Calculated properties

1. CdS (F-43m), (110) surface, 18.7 Å slab, relaxed in the 1×1 cell, cut between atomic planes 2.08 Å apart, with Cd and S outermost on both sides: r²SCAN (remark: on a k-mesh that may miss the band edges) calculated slab bandgap with surface states 1.77 eV